Computed values

formula & symmetry & system & theory & remark & result \\
\hline
MoReS₃Se & P3m1 & (0001) plane strained biaxially by +1.5% & PBE+D3(BJ) & - & atomic volume 17.8 A^3/atom \\
AlIn₅NAs₅ & Pm & - & r²SCAN & - & atomic volume 24.8 A^3/atom \\
TiPb₂O₆ & C222 & - & HSE & - & calculated smallest valence-to-conduction band gap at the same k-point 2.913 eV \\
HgSb3 & Pm-3m & - & GGA-PBEsol & doubtful & average Fermi velocity 6.659 10⁵ m/s \\